Calculated properties

crystal; space group; functional; result
B5Se2S3; R-3m; r2SCAN+rVV10; formation energy from the elements -0.35 eV/atom
AlLaCaO4; Pnma; an estimate of Ce³⁺'s light (r2SCAN+U ΔSCF and a learned potential's force constants); "estimated ΔE_Stokes(Ce³⁺) 0.46 eV; estimated FWHM of each of the two Ce³⁺ emission bands at room temperature 292 meV"
NiLi2O3; C2/m; r2SCAN+U; average volume per atom 7.9 Å³ per atom
TaTlO4; P2/c; HSE06 hybrid DFT; theoretical energy band gap 3.75 eV